Computed values

Q: What does PBEsol+DMFT give for RuCo2Ni2Al5 [P4mm, no. 99]?
A: The calculated energy gap is 0.00 eV.

Task: estimate the DFT-HSE06 result for Pb3SeSTe [C2/c].
Answer: calculated energy gap 0.76 eV

Task: estimate the DFT (LDA) result for the (100) surface of AgBiSTe [P4/nmm] (11.7 Å film).
Answer: calculated energy gap 0.00 eV

Task: estimate the MS-PBEl result for a slab cut parallel to the (0001) plane of Rh2Co (~13 Å thick ({111} of the parent cubic lattice), outermost Rh replaced by Ag).
Answer: calculated energy gap 0.00 eV